| crystal | symmetry | case | method | remark | ionization potential [eV] |
|---|---|---|---|---|---|
| MoYN3(010) surface | P21/m, No. 11 | slab thickness = 5.4 Å | LDA | - | 4.2 |
| SnCsFBr2(010) surface | P21/m, No. 11 | slab thickness = 6.6 Å | HISS+SOC | doubtful: the cells may differ in a second way, such as a distortion that only some of them made, so their differences needn't come from the stated change | 6.7 |
| Zn2Cd2KAs3(11-20) surface | R-3m, No. 166 | slab thickness = 8.4 Å | PBEsol | - | 4.2 |
| PbF3 | - | thin (001)-oriented layer, slab thickness of about 9 Å | MVS | - | 8.5 |